Relaxed structures from a DFT study of these cases:
- interstitial N in Ag (Fm-3m)
- interstitial N next to a vacancy of Ag in Ag (Fm-3m)

They can include metastable forms and reference structures, such as a clean host or a free molecule. Learned potentials proposed many of the starting structures, and made any amorphous part.

A periodic cell (216 Ag and 1 N atoms), relaxed in r2SCAN:
217
Lattice="0 12.314 12.314 12.314 0 12.314 12.314 12.314 0" pbc="T T T"
N 2.052 2.052 2.052
Ag 8.215 6.162 2.052
Ag 6.162 8.215 2.052
Ag 10.257 8.204 2.052
Ag 8.204 10.257 2.052
Ag 4.12 4.12 4.12
Ag 8.218 4.109 4.109
Ag 6.163 6.163 4.108
Ag 10.262 6.156 4.106
Ag 4.109 8.218 4.109
Ag 8.209 8.209 4.107
Ag 12.309 8.2 4.109
Ag 6.156 10.262 4.106
Ag 10.256 10.256 4.108
Ag 8.2 12.309 4.109
Ag 12.299 12.299 4.12
Ag 14.366 14.366 4.254
Ag 8.215 2.052 6.162
Ag 6.163 4.108 6.163
Ag 10.262 4.106 6.156
Ag 4.108 6.163 6.163
Ag 8.211 6.159 6.159
Ag 12.313 6.156 6.156
Ag 2.052 8.215 6.162
Ag 6.159 8.211 6.159
Ag 10.26 8.208 6.159
Ag 14.366 8.204 6.162
Ag 4.106 10.262 6.156
Ag 8.208 10.26 6.159
Ag 12.31 10.256 6.163
Ag 6.156 12.313 6.156
Ag 10.256 12.31 6.163
Ag 14.366 12.296 6.183
Ag 8.204 14.366 6.162
Ag 12.296 14.366 6.183
Ag 16.437 14.366 6.183
Ag 14.366 16.437 6.183
Ag 6.162 2.052 8.215
Ag 10.257 2.052 8.204
Ag 4.109 4.109 8.218
Ag 8.209 4.107 8.209
Ag 12.309 4.109 8.2
Ag 2.052 6.162 8.215
Ag 6.159 6.159 8.211
Ag 10.26 6.159 8.208
Ag 14.366 6.162 8.204
Ag 4.107 8.209 8.209
Ag 8.209 8.209 8.209
Ag 12.311 8.209 8.209
Ag 2.052 10.257 8.204
Ag 6.159 10.26 8.208
Ag 10.26 10.26 8.211
Ag 14.366 10.257 8.215
Ag 18.473 10.26 8.211
Ag 4.109 12.309 8.2
Ag 8.209 12.311 8.209
Ag 12.309 12.309 8.218
Ag 16.423 12.309 8.218
Ag 6.162 14.366 8.204
Ag 10.257 14.366 8.215
Ag 14.366 14.366 8.216
Ag 12.309 16.423 8.218
Ag 10.26 18.473 8.211
Ag 8.204 2.052 10.257
Ag 6.156 4.106 10.262
Ag 10.256 4.108 10.256
Ag 4.106 6.156 10.262
Ag 8.208 6.159 10.26
Ag 12.31 6.163 10.256
Ag 2.052 8.204 10.257
Ag 6.159 8.208 10.26
Ag 10.26 8.211 10.26
Ag 14.366 8.215 10.257
Ag 18.473 8.211 10.26
Ag 4.108 10.256 10.256
Ag 8.211 10.26 10.26
Ag 12.313 10.262 10.262
Ag 16.42 10.262 10.262
Ag 20.522 10.26 10.26
Ag 6.163 12.31 10.256
Ag 10.262 12.313 10.262
Ag 14.366 12.313 10.263
Ag 18.47 12.313 10.262
Ag 8.215 14.366 10.257
Ag 12.313 14.366 10.263
Ag 16.42 14.366 10.263
Ag 10.262 16.42 10.262
Ag 14.366 16.42 10.263
Ag 8.211 18.473 10.26
Ag 12.313 18.47 10.262
Ag 10.26 20.522 10.26
Ag 8.2 4.109 12.309
Ag 12.299 4.12 12.299
Ag 6.156 6.156 12.313
Ag 10.256 6.163 12.31
Ag 14.366 6.183 12.296
Ag 4.109 8.2 12.309
Ag 8.209 8.209 12.311
Ag 12.309 8.218 12.309
Ag 16.423 8.218 12.309
Ag 6.163 10.256 12.31
Ag 10.262 10.262 12.313
Ag 14.366 10.263 12.313
Ag 18.47 10.262 12.313
Ag 4.12 12.299 12.299
Ag 8.218 12.309 12.309
Ag 12.315 12.315 12.315
Ag 16.418 12.315 12.315
Ag 20.514 12.309 12.309
Ag 6.183 14.366 12.296
Ag 10.263 14.366 12.313
Ag 14.366 14.366 12.315
Ag 18.47 14.366 12.313
Ag 22.55 14.366 12.296
Ag 8.218 16.423 12.309
Ag 12.315 16.418 12.315
Ag 16.418 16.418 12.315
Ag 10.262 18.47 12.313
Ag 14.366 18.47 12.313
Ag 12.309 20.514 12.309
Ag 14.366 22.55 12.296
Ag 14.366 4.254 14.366
Ag 8.204 6.162 14.366
Ag 12.296 6.183 14.366
Ag 16.437 6.183 14.366
Ag 6.162 8.204 14.366
Ag 10.257 8.215 14.366
Ag 14.366 8.216 14.366
Ag 8.215 10.257 14.366
Ag 12.313 10.263 14.366
Ag 16.42 10.263 14.366
Ag 6.183 12.296 14.366
Ag 10.263 12.313 14.366
Ag 14.366 12.315 14.366
Ag 18.47 12.313 14.366
Ag 22.55 12.296 14.366
Ag 4.254 14.366 14.366
Ag 8.216 14.366 14.366
Ag 12.315 14.366 14.366
Ag 16.418 14.366 14.366
Ag 20.516 14.366 14.366
Ag 24.479 14.366 14.366
Ag 6.183 16.437 14.366
Ag 10.263 16.42 14.366
Ag 14.366 16.418 14.366
Ag 18.47 16.42 14.366
Ag 22.55 16.437 14.366
Ag 12.313 18.47 14.366
Ag 16.42 18.47 14.366
Ag 14.366 20.516 14.366
Ag 12.296 22.55 14.366
Ag 16.437 22.55 14.366
Ag 14.366 24.479 14.366
Ag 14.366 6.183 16.437
Ag 12.309 8.218 16.423
Ag 10.262 10.262 16.42
Ag 14.366 10.263 16.42
Ag 8.218 12.309 16.423
Ag 12.315 12.315 16.418
Ag 16.418 12.315 16.418
Ag 6.183 14.366 16.437
Ag 10.263 14.366 16.42
Ag 14.366 14.366 16.418
Ag 18.47 14.366 16.42
Ag 22.55 14.366 16.437
Ag 12.315 16.418 16.418
Ag 16.418 16.418 16.418
Ag 20.514 16.423 16.423
Ag 24.613 16.434 16.434
Ag 14.366 18.47 16.42
Ag 18.47 18.47 16.42
Ag 22.57 18.477 16.422
Ag 16.423 20.514 16.423
Ag 20.523 20.523 16.421
Ag 14.366 22.55 16.437
Ag 18.477 22.57 16.422
Ag 16.434 24.613 16.434
Ag 10.26 8.211 18.473
Ag 8.211 10.26 18.473
Ag 12.313 10.262 18.47
Ag 10.262 12.313 18.47
Ag 14.366 12.313 18.47
Ag 12.313 14.366 18.47
Ag 16.42 14.366 18.47
Ag 14.366 16.42 18.47
Ag 18.47 16.42 18.47
Ag 22.57 16.422 18.477
Ag 16.42 18.47 18.47
Ag 20.522 18.473 18.473
Ag 24.624 18.477 18.477
Ag 18.473 20.522 18.473
Ag 16.422 22.57 18.477
Ag 18.477 24.624 18.477
Ag 10.26 10.26 20.522
Ag 12.309 12.309 20.514
Ag 14.366 14.366 20.516
Ag 16.423 16.423 20.514
Ag 20.523 16.421 20.523
Ag 18.473 18.473 20.522
Ag 16.421 20.523 20.523
Ag 20.523 20.523 20.523
Ag 24.625 20.523 20.523
Ag 20.523 24.625 20.523
Ag 14.366 12.296 22.55
Ag 12.296 14.366 22.55
Ag 16.437 14.366 22.55
Ag 14.366 16.437 22.55
Ag 18.477 16.422 22.57
Ag 16.422 18.477 22.57
Ag 24.624 22.57 22.57
Ag 22.57 24.624 22.57
Ag 14.366 14.366 24.479
Ag 16.434 16.434 24.613
Ag 18.477 18.477 24.624
Ag 20.523 20.523 24.625
Ag 22.57 22.57 24.624
Ag 24.613 24.613 24.613

A periodic cell (215 Ag and 1 N atoms), relaxed in r2SCAN:
216
Lattice="0 12.314 12.314 12.314 0 12.314 12.314 12.314 0" pbc="T T T"
Ag 10.27 8.226 2.044
Ag 12.314 10.295 2.029
Ag 10.264 12.305 2.05
Ag 2.065 4.103 2.065
Ag 6.168 4.11 2.056
Ag 4.108 6.156 2.052
Ag 8.217 6.166 2.05
Ag 6.16 8.211 2.052
Ag 12.314 14.334 2.162
Ag 4.11 -0.002 4.11
Ag 4.109 4.104 4.109
Ag 8.211 4.11 4.103
Ag 2.052 6.156 4.108
Ag 6.159 6.16 4.104
Ag 10.264 6.166 4.097
Ag 4.105 8.206 4.105
Ag 8.213 8.214 4.101
Ag 12.314 8.215 4.102
Ag 6.157 10.258 4.104
Ag 10.266 10.266 4.101
Ag 14.362 10.266 4.101
Ag 8.204 12.312 4.11
Ag 12.314 12.297 4.127
Ag 10.251 14.361 4.127
Ag 14.377 14.361 4.127
Ag 12.314 16.419 4.123
Ag 10.258 4.11 6.146
Ag 2.056 4.11 6.168
Ag 6.157 4.108 6.157
Ag 4.104 6.16 6.159
Ag 8.21 6.16 6.155
Ag 2.052 8.211 6.16
Ag 6.157 8.21 6.157
Ag 10.262 8.211 6.154
Ag 14.366 8.211 6.154
Ag 4.104 10.258 6.157
Ag 8.21 10.258 6.157
Ag 12.314 10.256 6.167
Ag 6.157 12.309 6.157
Ag 10.258 12.307 6.169
Ag 14.37 12.307 6.169
Ag 8.206 14.366 6.163
Ag 12.314 14.363 6.168
Ag 16.422 14.366 6.163
Ag 10.258 16.424 6.168
Ag 12.314 18.474 6.163
Ag 8.204 -0.002 8.204
Ag 4.103 4.11 8.211
Ag 8.205 4.104 8.205
Ag 2.05 6.166 8.217
Ag 6.155 6.16 8.21
Ag 10.262 6.156 8.206
Ag 4.101 8.214 8.213
Ag 8.209 8.206 8.209
Ag 12.314 8.204 8.212
Ag 6.157 10.258 8.21
Ag 10.261 10.256 8.213
Ag 14.367 10.256 8.213
Ag 4.11 12.312 8.204
Ag 8.211 12.31 8.211
Ag 12.314 12.31 8.214
Ag 16.417 12.31 8.211
Ag 6.163 14.366 8.206
Ag 10.261 14.366 8.212
Ag 14.367 14.366 8.212
Ag 18.465 14.366 8.206
Ag 8.211 16.424 8.211
Ag 12.314 16.421 8.212
Ag 10.264 18.48 8.217
Ag 10.249 4.103 10.249
Ag 6.146 4.11 10.258
Ag 4.097 6.166 10.264
Ag 8.206 6.156 10.262
Ag 12.314 6.151 10.262
Ag 2.044 8.226 10.27
Ag 6.154 8.211 10.262
Ag 10.262 8.206 10.262
Ag 14.366 8.206 10.262
Ag 18.474 8.211 10.262
Ag 4.101 10.266 10.266
Ag 8.213 10.256 10.261
Ag 12.314 10.257 10.263
Ag 16.415 10.256 10.261
Ag 20.527 10.266 10.266
Ag 2.05 12.305 10.264
Ag 6.169 12.307 10.258
Ag 10.263 12.312 10.263
Ag 14.365 12.312 10.263
Ag 18.459 12.307 10.258
Ag 4.127 14.361 10.251
Ag 8.212 14.366 10.261
Ag 12.314 14.367 10.264
Ag 16.416 14.366 10.261
Ag 20.501 14.361 10.251
Ag 6.168 16.424 10.258
Ag 10.263 16.42 10.263
Ag 14.364 16.42 10.263
Ag 8.217 18.48 10.264
Ag 12.314 18.476 10.266
Ag 10.27 20.54 10.27
N 12.314 1.84 12.314
Ag 12.314 4.126 12.314
Ag 10.262 6.151 12.314
Ag 14.366 6.151 12.314
Ag 4.102 8.215 12.314
Ag 8.212 8.204 12.314
Ag 12.314 8.206 12.314
Ag 16.416 8.204 12.314
Ag 20.525 8.215 12.314
Ag 2.029 10.295 12.314
Ag 6.167 10.256 12.314
Ag 10.263 10.257 12.314
Ag 14.365 10.257 12.314
Ag 18.461 10.256 12.314
Ag 22.599 10.295 12.314
Ag 4.127 12.297 12.314
Ag 8.214 12.31 12.314
Ag 12.314 12.313 12.314
Ag 16.414 12.31 12.314
Ag 20.501 12.297 12.314
Ag 2.162 14.334 12.314
Ag 22.466 14.334 12.314
Ag 6.168 14.363 12.314
Ag 10.264 14.367 12.314
Ag 14.364 14.367 12.314
Ag 18.46 14.363 12.314
Ag 4.123 16.419 12.314
Ag 8.212 16.421 12.314
Ag 12.314 16.419 12.314
Ag 16.416 16.421 12.314
Ag 20.505 16.419 12.314
Ag 6.163 18.474 12.314
Ag 10.266 18.476 12.314
Ag 14.362 18.476 12.314
Ag 18.465 18.474 12.314
Ag 12.314 20.544 12.314
Ag 12.314 6.151 14.366
Ag 6.154 8.211 14.366
Ag 10.262 8.206 14.366
Ag 14.366 8.206 14.366
Ag 4.101 10.266 14.362
Ag 8.213 10.256 14.367
Ag 12.314 10.257 14.365
Ag 16.415 10.256 14.367
Ag 20.527 10.266 14.362
Ag 6.169 12.307 14.37
Ag 10.263 12.312 14.365
Ag 14.365 12.312 14.365
Ag 18.459 12.307 14.37
Ag 4.127 14.361 14.377
Ag 8.212 14.366 14.367
Ag 12.314 14.367 14.364
Ag 16.416 14.366 14.367
Ag 20.501 14.361 14.377
Ag 10.263 16.42 14.364
Ag 14.364 16.42 14.364
Ag 18.46 16.424 14.37
Ag 22.563 16.417 14.379
Ag 12.314 18.476 14.362
Ag 16.411 18.48 14.364
Ag 20.52 18.47 14.366
Ag 14.358 20.54 14.358
Ag 14.364 24.619 14.364
Ag 12.314 8.204 16.416
Ag 10.261 10.256 16.415
Ag 14.367 10.256 16.415
Ag 8.211 12.31 16.417
Ag 12.314 12.31 16.414
Ag 16.417 12.31 16.417
Ag 6.163 14.366 16.422
Ag 10.261 14.366 16.416
Ag 14.367 14.366 16.416
Ag 18.465 14.366 16.422
Ag 12.314 16.421 16.416
Ag 16.417 16.424 16.417
Ag 20.519 16.418 16.423
Ag 14.364 18.48 16.411
Ag 18.469 18.474 16.418
Ag 22.576 18.47 16.422
Ag 16.415 20.528 16.415
Ag 20.523 20.52 16.419
Ag 18.471 22.572 16.418
Ag 10.262 8.211 18.474
Ag 12.314 10.256 18.461
Ag 10.258 12.307 18.459
Ag 14.37 12.307 18.459
Ag 8.206 14.366 18.465
Ag 12.314 14.363 18.46
Ag 16.422 14.366 18.465
Ag 14.37 16.424 18.46
Ag 18.471 16.422 18.471
Ag 12.314 18.474 18.465
Ag 16.418 18.474 18.469
Ag 20.524 18.474 18.473
Ag 18.471 20.524 18.471
Ag 16.418 22.572 18.471
Ag 20.524 22.572 18.471
Ag 18.471 24.623 18.471
Ag 12.314 8.215 20.525
Ag 10.266 10.266 20.527
Ag 14.362 10.266 20.527
Ag 12.314 12.297 20.501
Ag 10.251 14.361 20.501
Ag 14.377 14.361 20.501
Ag 12.314 16.419 20.505
Ag 16.423 16.418 20.519
Ag 14.366 18.47 20.52
Ag 18.473 18.474 20.524
Ag 16.419 20.52 20.523
Ag 20.527 20.528 20.527
Ag 18.471 22.572 20.524
Ag 12.314 14.334 22.466
Ag 12.314 10.295 22.599
Ag 14.379 16.417 22.563
Ag 16.422 18.47 22.576
Ag 22.578 24.619 22.578
